Simulation summary

In6N2P2SbAs (P3m1), 1 + 1 superlattice / GGA-PBEsol / ΔE_f 0.11 eV atom⁻¹
WNbSe2S2 (P3m1, no. 156), 2/2 superlattice / r²SCAN (remark: doubtful: it includes the strain energy of another functional's geometry) / ΔE_f -0.86 eV atom⁻¹
NiCoFeMn (Pmmm, no. 47), 2/2 superlattice / PET-OMat-S (machine-learned potential) / ΔE_f 0.04 eV atom⁻¹
Ga3As2Bi (I-4m2, no. 119) / GGA-PBEsol / ΔE_f -0.15 eV atom⁻¹
VAl2SbO8 (P3m1, no. 156), 1/1 superlattice / GGA-PBE / ΔE_f -2.25 eV atom⁻¹
Ti2ZrHfSi4 (Pm, no. 6), 1/1 superlattice / GGA-PBE (remark: doubtful: it includes the strain energy of another functional's geometry) / ΔE_f -0.81 eV atom⁻¹
Pb4C2SiGe (Pm, no. 6), 1/1 superlattice / optB88-vdW (remark: doubtful: it includes the strain energy of another functional's geometry) / ΔE_f 1.07 eV atom⁻¹
Ni2PtSi (Pmm2) / PET-OMat-S (machine-learned potential) / ΔE_f -0.34 eV atom⁻¹